Calculated properties

r2SCAN+D3(BJ) predicts that C2H12F6N6Ti (C2/m) has a calculated band gap of 3.2 eV.
HSE06+D3(BJ) gives C8H6F3NO (P-1) a calculated band gap of 4.7 eV.
rev-vdW-DF2 gives orthorhombic GeS (+1.8% [010]/[001] shear strain) a calculated band gap of 1.1 eV. Measurements on unstrained GeS (Pnma) find a band gap of 1.6 eV.
DFT-r2SCAN gives Ge4 Lu2 Mn1 Ni3 (P-4m2) a calculated band gap of 0.0 eV.
DFT-HSE06 predicts that Nb11 W1 (Immm) (-0.75% [010] uniaxial strain) has a calculated band gap of 0.0 eV.
DFT-HSE06 predicts that Ba2 Fe1 O6 Pb1 (Fm-3m) (under an applied pressure of 9 GPa) (remark: not the ground state) has a calculated band gap of 0.0 eV.
HSE06+D3(BJ) gives C9H5N (P-1) (under an applied pressure of 2 GPa) a calculated band gap of 3.7 eV.
HSE06+D3 gives C4H6N2S2Sn (Pmmn) (at 2 GPa) a calculated band gap of 4.9 eV.
DFT (LDA) predicts that Se4 Te3 (C2/m) (under an applied pressure of 3 GPa) (remark: doubtful: it relaxed to a cell whose proportions differ from the given one's by over 8%) has a calculated band gap of 0.0 eV.
DFT-HSE06 gives B8 Mn1 V5 (C2) (-1.5% equibiaxial strain in (100)) a calculated band gap of 0.0 eV.
DFT-HSE06 gives Fe1 O1 Pd1 Te1 (Pmmn) (up-up-down-down antiferromagnetic order) a calculated band gap of 0.0 eV.
DFT-PBEsol predicts that Mg4 S1 Se1 Te2 (P-4m2) has a calculated band gap of 1.8 eV.
N12 gives B4 Mn1 (Immm) a calculated band gap of 0.0 eV.
HSE06+D3 gives C3H3BrN2O3 (P21/m) (at 4 GPa) a calculated band gap of 3.9 eV.
DFT-HSE06 predicts that Re2 Se5 Sn2 Te3 (P3m1) has a calculated band gap of 0.0 eV.
DFT-HSE06 predicts that C12H36Cl12O6S6Tc3 (P-1) has a calculated band gap of 3.1 eV.
DFT-r2SCAN predicts that B1 Cr3 P1 (Cmcm) has a calculated band gap of 0.0 eV.
DFT-HSE06 predicts that Ag8CuBi3 (P3m1) has a calculated band gap of 0.0 eV.
r2SCANh predicts that Cd1 Cu2 Ge1 Se2 Te2 (P1) (ordered P1 structure with 67% unlike-atom pairs) has a calculated band gap of 0.7 eV.
DFT-HSE06 predicts that Ca1 Cd1 H1 P1 (P6_3mc) (keeping the CaMgPH lattice) has a calculated band gap of 1.8 eV.
GW (G0W0@PBE) gives layered LiCoO2 (R-3m) a calculated band gap of 2.0 eV.
DFT-HSE06 gives Al5 B1 N5 P1 (Cm) (keeping the Ga5BN5P lattice) a calculated band gap of 1.5 eV.
DFT-r2SCAN gives Ag2 Si1 Sn1 Te4 (P1) a calculated band gap of 0.2 eV.
MS1 gives C4 Cr1 Si1 Ti2 (P3m1) a calculated band gap of 0.0 eV.
DFT-HSE06 predicts that Mg1 Pb3 Se3 Te1 (Pmm2) has a calculated band gap of 0.6 eV.
DFT-r2SCAN predicts that Pd12 Re1 (Im-3) has a calculated band gap of 0.0 eV.
PBEsol+DMFT gives Fe1 O4 W1 (P-1) (keeping the CuWO4 lattice) a calculated band gap of 1.5 eV.
HSEsol predicts that Ir1 Rh4 (R-3m) has a calculated band gap of 0.0 eV.
DFT-HSE06 predicts that Ge1 Ir2 Mo2 Si3 (P4mm) has a calculated band gap of 0.0 eV.
PBEsol+SOC gives SmCoGe (P4/nmm) (on the lattice of SmCoSi) a calculated band gap of 0.0 eV.
HSE12s gives Ti2ZnBr4 (C2/m) (on the lattice of Ti2HgBr4) a calculated band gap of 0.3 eV.
DFT-HSE06 predicts that Ge1 Pb2 S3 (Amm2) has a calculated band gap of 1.4 eV.